Simulation summary

Formula, Space group, Method, Energy relative to the Pm phase [meV/atom]
ordered Si0.5Sn0.5, No. 216, LDA, -11.15